DFT results

crystal	space group	functional	remark	K/μ	speed of sound (longitudinal) [km s⁻¹]	transverse sound velocity [km s⁻¹]	average acoustic velocity [km s⁻¹]	Debye temperature θD [K]	κL,min [W m-1 K-1]
calcium silver silicide (Ca3Ag4Si4)	#71	r²SCAN	metallic, and in good metals electrons carry most of the heat	2.24	4.79	2.53	2.83	306	0.72
defect chalcopyrite HgGa2Te4	I-4	r2SCAN+rVV10	-	1.81	3.04	1.72	1.91	179	0.36
Y4C2F	Imma	r²SCAN	metallic, and in good metals electrons carry most of the heat	1.62	5.53	3.22	3.57	398	0.94
cubic spinel CoFe2O4	-	r2SCAN+U	-	2.56	7.34	3.72	4.17	562	1.7
lanthanum palladium telluride (La6PdTe5)	#12	r2SCAN+rVV10	metallic, and in good metals electrons carry most of the heat	2.20	3.76	2.00	2.23	208	0.42
samarium scandium silicide (SmScSi)	#139	r²SCAN	metallic, and in good metals electrons carry most of the heat	1.46	5.25	3.14	3.48	360	0.78
barium niobium tungsten oxide (Ba2NbWO6)	#225	r2SCAN+U	-	1.81	6.19	3.50	3.89	482	1.3
barium bismuth phosphide (Ba6Bi3P)	#14	r2SCAN+rVV10	-	2.59	2.66	1.34	1.51	125	0.23
Hf2Ni4ZnAl	P-3m1	r²SCAN	metallic, and in good metals electrons carry most of the heat	2.62	5.01	2.52	2.83	349	0.96
Sm(HCO2)3	#160	r²SCAN	-	2.48	6.05	3.10	3.47	482	1.5
TaNi2Al5 intermetallic	#139	r²SCAN	metallic, and in good metals electrons carry most of the heat	1.59	6.58	3.85	4.27	531	1.4
niobium cobalt silicide (Nb3Co6Si2)	#229	r²SCAN	metallic, and in good metals electrons carry most of the heat	1.55	6.73	3.96	4.39	565	1.5
Ba2AgZn3 intermetallic	#8	r²SCAN	metallic, and in good metals electrons carry most of the heat	3.36	2.73	1.26	1.42	142	0.33
zirconium gallium germanide (Zr4GaGe)	#97	r²SCAN	metallic, and in good metals electrons carry most of the heat	1.54	5.65	3.34	3.70	404	0.93
Pd6Cu3Ag2 intermetallic	#166	r²SCAN	metallic, and in good metals electrons carry most of the heat	2.93	4.64	2.25	2.52	308	0.86
Zr3Ni intermetallic	#63	r²SCAN	metallic, and in good metals electrons carry most of the heat	2.99	4.72	2.27	2.55	280	0.70
CrGeVO6	#102	r2SCAN+U	-	2.02	8.58	4.68	5.22	731	2.2
BiTeSe4	#10	r2SCAN+rVV10	metallic, and in good metals electrons carry most of the heat	3.17	2.78	1.31	1.48	145	0.33
calcium iridium germanide (Ca2Ir2Ge)	#15	r²SCAN	metallic, and in good metals electrons carry most of the heat	2.38	4.26	2.21	2.47	268	0.64
barium zinc silicide (Ba2Zn5Si3)	#99	r²SCAN	metallic, and in good metals electrons carry most of the heat	1.47	4.67	2.79	3.09	335	0.76
YZrAu6 intermetallic	#25	r²SCAN	metallic, and in good metals electrons carry most of the heat	3.35	3.55	1.64	1.85	206	0.53
holmium phosphide (HoP5)	#11	r²SCAN	-	1.50	5.57	3.31	3.66	401	0.91
Rb2NbCl6	I4/mmm	r2SCAN+rVV10	-	2.28	3.05	1.60	1.79	177	0.38
Ag2PSe5	#1	r2SCAN+rVV10	metallic, and in good metals electrons carry most of the heat	2.28	2.95	1.55	1.74	178	0.40
Ba4Mn3O7(BO3)	Amm2	r2SCAN+U	-	1.98	5.82	3.20	3.57	440	1.2
BaRhPt intermetallic	#74	r²SCAN	metallic, and in good metals electrons carry most of the heat	2.36	3.89	2.03	2.27	246	0.59
IrSbAs	#14	r²SCAN	-	1.53	5.09	3.01	3.33	366	0.84
Gd3Ni6Ga2	Im-3m	r²SCAN	metallic, and in good metals electrons carry most of the heat	1.97	4.45	2.45	2.73	323	0.82
thallium silver oxide (TlAgO2)	#166	r²SCAN	-	5.98	3.82	1.41	1.60	189	0.58
SmCr4Al8 intermetallic	#139	r²SCAN	metallic, and in good metals electrons carry most of the heat	1.13	6.87	4.37	4.81	563	1.3
CaYNi4In2 intermetallic	#25	r²SCAN	metallic, and in good metals electrons carry most of the heat	2.00	4.55	2.49	2.78	317	0.78
VCrRuAl intermetallic	#216	r²SCAN	metallic, and in good metals electrons carry most of the heat	1.62	6.88	4.01	4.44	556	1.5